Calculated properties

Calculations on LaAlIn2O6 (R-3) with DFT-r2SCAN yield an ε_s of 13.6.

With DFT-r2SCAN, we obtain for RhAsSe (P2₁3) (-1.5% (111) biaxial strain) (remark: without LO-TO splitting) a top zone-centre optical mode of 285 cm⁻¹.

Calculations on LaIrP (P63/mmc) with SCAN (remark: doubtful: the average over energy may be far from the value at the Fermi level itself, and can even change the other way) yield an electronic DOS in a window of about ±0.2 eV centered on the Fermi energy of 0.785 states/eV per atom.

With SevenNet-0 (machine-learned potential), we obtain for CsKS₂ (Imm2) (remark: without LO-TO splitting) a top zone-centre optical mode of 487 cm⁻¹.

With MACE-MPA-0 (machine-learned potential), we obtain for Mg₅HgO₆ (P4/mmm) a polycrystalline shear modulus in the Voigt-Reuss-Hill approximation of 68.01 GPa, a Young's modulus E in the Hill approximation of 171.3 GPa, a single-crystal elastic constant C11 of 272.3 GPa, a single-crystal elastic constant C12 of 66.71 GPa, a single-crystal elastic constant C13 of 70.03 GPa and a single-crystal elastic constant C33 of 149.7 GPa.

With PBEsol+D3, we obtain for Cd₃Hg₂S₅ (R3m) an atomic volume of 24.5 Å³ per atom.

With AK13, we obtain for Sc2Se2Te (Immm) a CBM effective mass of 1.01 m_0.

With DFT-r2SCAN, we obtain for Al₄PAs₂Sb (I4̄2m) a lowest zone-centre optic mode frequency (negative when imaginary) of 97.55 cm⁻¹, a mean phonon thermal conductivity κ_ph at a temperature of 300 K of 42.15 W/m·K, an in-plane (⊥ c) lattice thermal conductivity at 300 K of 43.02 W/m·K, a κ_L along the c axis at 300 K of 40.42 W/m·K and a directionally averaged lattice thermal conductivity at 300 K without isotope scattering of 42.79 W/m·K.

Calculations on In₂Al₂PSb₃ (R3m) with DFT-PBEsol yield an E_form of -0.10 eV atom⁻¹.

Calculations on CaSiSeO6 (P312) (on the lattice of CaGeSeO6) with DFT-r2SCAN (remark: without LO-TO splitting) yield a top zone-centre optical mode of 758 cm⁻¹.

With DFT-PBEsol, we obtain for Ba2SrMg (P4/mmm) a compression modulus of 13 GPa.

With DFT-PBEsol, we obtain for chalcopyrite BeSiP₂ an E_form of -0.38 eV atom⁻¹.

With PET-OMAD-S (machine-learned potential), we obtain for CsRbSe (P4/nmm) a compression modulus of 14 GPa.

Calculations on ZrNbSn (I4/mmm) with MACE-MPA-0 (machine-learned potential) (remark: without LO-TO splitting) yield a top zone-centre optical mode of 211 cm⁻¹.

Calculations on Mg2Zn2CdO5 (Cm) with DD-PBE0 yield a computed band gap E_g of 3.39 eV.

With RPA@r2SCAN, we obtain for SrCd₂N₂ (P3̄m1) an E_form of -0.09 eV atom⁻¹.

With DFT-HSE06, we obtain for MgAuZn2 (I4/mmm) an atomic volume of 16.0 Å³ per atom.

Calculations on Zr₃Pt (Pm3̄n) with DFT-PBEsol yield an electron-phonon resistivity at 300 K of 70.8 μΩ·cm.

With DFT-r2SCAN, we obtain for Cd₃HgSb₄P₄ (R3m) (remark: doubtful) an electronic DOS in a window of about ±0.4 eV centered on the Fermi energy of 0.364 states/eV per atom.

With DFT-PBEsol, we obtain for HfTaMo₄ (Cmmm) (at the lattice parameters of TiTaMo₄) an electronic DOS in a window of about ±0.2 eV centered on the Fermi energy of 0.505 states/eV per atom, a directionally averaged bare plasma frequency of 7.119 eV and a ρ × λ (directional average) of 7.908 10⁻¹⁶ Ω m².

Calculations on LiTiRuBi (F4̄3m) with optPBE-vdW yield a CBM effective mass of 0.33 m_0.

With CHGNet 0.3.0 (machine-learned potential), we obtain for A15 V₃Pt ([110] axis strained by +1.5%, remaining dimensions unchanged) a ΔE vs. the undeformed cell of 2.213 meV atom⁻¹ and a tension-positive uniaxial stress of 3.595 GPa.

Calculations on Na2POF5 (Imm2) with PBEsol+D3(BJ) (remark: doubtful: it includes the strain energy of another functional's geometry) yield an E_form of -2.58 eV atom⁻¹.

Calculations on HgRh₂NiC (P4/mmm) with MACE-MPA-0 (machine-learned potential) yield a lowest zone-centre optic mode frequency (negative when imaginary) of 91.77 cm⁻¹.